{"compound": "tetragonal Sc₃CoGa₂Al₉", "space_group": "P4/mmm", "system": "spin-orbit: if heavy", "method": "r2SCAN", "300 K resistivity of 8-nm-wide square nanowires from r2SCAN, corrected for spin-orbit interaction where applicable [uOhm cm]": 23.5}
{"compound": "inverse Heusler Fe₂CoGa", "system": "(110) facet", "method": "r2SCAN", "surface formation energy [J/m2]": 1.95}